Computed values

Crystal, Space group, Case, Method, Remark, Formation energy [eV]
CuIr4La2Si3, P-4m2, "neutral oxygen interstitial (O_i), 30-atom supercell, referenced to the pure elements", SevenNet-l3i5 (machine-learned potential), -, -1.68
Ta5HfC6, C2/m, "neutral missing carbon atom (VC) (site 1 of 2), 36-atom supercell, referenced to the pure elements", r²SCAN, doubtful, 0.92
InRh8Ca3, Cm, "neutral missing calcium atom (VCa) (next to 3 Ca, 1 In and 12 Rh), 36-atom supercell, referenced to the pure elements", rev-vdW-DF2, doubtful: it includes the strain energy of another functional's geometry, 3.14
HfCo2Al, Fm-3m, "neutral Co vacancy, 32-atom cell, from the pure elements", PBEsol, -, 0.88
WTa2Zr3C6, P1, "neutral carbon interstitial (C_i), 36-atom supercell, referenced to the pure elements", N12, doubtful: it includes the strain energy of another functional's geometry, 4.12
Y6C2N, C2/m, "neutral Y vacancy (next to 3 C), 36-atom cell, from the pure elements", HSE06, doubtful: it includes the strain energy of another functional's geometry, 3.79
TaHf7C6N2, Cm, "neutral missing hafnium atom (VHf) (site 7 of 7), 48-atom supercell, referenced to the pure elements", PET-MAD-S 1.6 (machine-learned potential), -, 7.14
VFe4Al3, P4/mmm, "neutral Al vacancy (site 1 of 2), 32-atom cell, from the pure elements", PET-OMat-S (machine-learned potential), -, 3.26
YCu4Zn2, I4/mmm, "neutral Y-on-Cu antisite, 28-atom cell, from the pure elements", PET-OMAD-S (machine-learned potential), -, 1.52
Cd4MgSe2Te3, Cm, "neutral tellurium-on-cadmium antisite (TeCd) (site 4 of 4), 30-atom supercell, referenced to the pure elements", HSE06, -, 2.74
Al5N4P, I-4m2, "neutral phosphorus-on-nitrogen antisite (PN) (site 1 of 2), 50-atom supercell, referenced to the pure elements", r²SCAN, -, 2.58
Ga7P3As3Sb, Cm, "neutral arsenic interstitial (As_i), 42-atom supercell, referenced to the pure elements", PET-OMat-S+D3(BJ) (machine-learned potential), -, 2.55
Sn4PbMgSe6, P2/m, "neutral oxygen interstitial (O_i), 24-atom supercell, referenced to the pure elements", SevenNet-0 (machine-learned potential), -, -0.81
Ra2ScPtO6, Fm-3m, "neutral O vacancy, 40-atom cell, from the pure elements", r²SCAN, -, 2.46
BiSn2Pt9, P4/mmm, "neutral missing platinum atom (VPt) (site 1 of 4), 24-atom supercell, referenced to the pure elements", PBEsol, -, 0.36
Ga2In5P3As4, Cm, "neutral missing arsenic atom (VAs) (site 2 of 4), 42-atom supercell, referenced to the pure elements", TM, doubtful: it includes the strain energy of another functional's geometry, 2.20
MoSTe, P-6m2, "neutral S-on-Te antisite, 54-atom cell, from the pure elements", MS-B86bl, doubtful: it includes the strain energy of another functional's geometry, -0.99
Zn2Cu2Ca, I4/mmm, "neutral missing calcium atom (VCa), 25-atom supercell, referenced to the pure elements", LDA, doubtful: it includes the strain energy of another functional's geometry, 3.47
BiPd3Ca, Imma, "neutral palladium-on-bismuth antisite (PdBi), 30-atom supercell, referenced to the pure elements", optB88-vdW, doubtful: it includes the strain energy of another functional's geometry, -0.19
NbTa2V3C6, P4mm, "neutral missing tantalum atom (Va_Ta) (site 2 of 2), 48-atom supercell, referenced to the pure elements", r²SCAN+D3(BJ), -, 5.52
Al3Ga2PAs4, R3m, "neutral aluminum-on-phosphorus antisite (AlP), 70-atom supercell, referenced to the pure elements", r²SCAN+D3(BJ)-ATM, -, 3.35
In3BiSb2Te9, P1, "neutral bismuth-on-indium antisite (BiIn) (site 1 of 3), 30-atom supercell, referenced to the pure elements", r²SCAN+D3(BJ), -, 0.36
Al2Co2Ge, P-3m1, "neutral aluminum-on-germanium antisite (AlGe), 30-atom supercell, referenced to the pure elements", r²SCAN, doubtful: it includes the strain energy of another functional's geometry, -0.29
TiHfSc14, Amm2, "neutral carbon interstitial (C_i), 32-atom supercell, referenced to the pure elements", WC, doubtful: it includes the strain energy of another functional's geometry, -1.49
Rh2IrW, Amm2, "neutral missing rhodium atom (VRh) (site 3 of 3), 32-atom supercell, referenced to the pure elements", r²SCAN+SOC, doubtful: it includes the strain energy of another functional's geometry, 2.25
Hf3TaN4, Pmm2, "neutral Ta vacancy, 32-atom cell, from the pure elements", MS-B86bl, doubtful: it includes the strain energy of another functional's geometry, 1.88
CuTl2AsO4, P2_1, "neutral missing thallium atom (VTl) (4-fold site), 32-atom supercell, referenced to the pure elements", PET-OMat-S (machine-learned potential), doubtful: it relaxed to a cell whose proportions differ from the given one's by over 8%, 1.49
Sn2CsBr5, Fmmm, "neutral bromine interstitial (Br_i), 32-atom supercell, referenced to the pure elements", PBEsol+D3, doubtful: it includes the strain energy of another functional's geometry, -0.09
Rh4YLa2Sb3, P-4m2, "neutral rhodium-on-antimony antisite (RhSb) (5-fold site), 30-atom supercell, referenced to the pure elements", optPBE-vdW, doubtful: it includes the strain energy of another functional's geometry, 1.44
PtVNb14, P4/mmm, "neutral platinum-on-niobium antisite (Pt_Nb) (site 2 of 5), 32-atom supercell, referenced to the pure elements", r²SCAN, -, -1.64
Ba6Na16N, Im-3m, "neutral missing barium atom (VBa), 46-atom supercell, referenced to the pure elements", r²SCAN, -, 0.65
Pd4MgCa2Sb3, P-4m2, "neutral calcium-on-antimony antisite (CaSb) (5-fold site), 30-atom supercell, referenced to the pure elements", r²SCAN, -, 1.18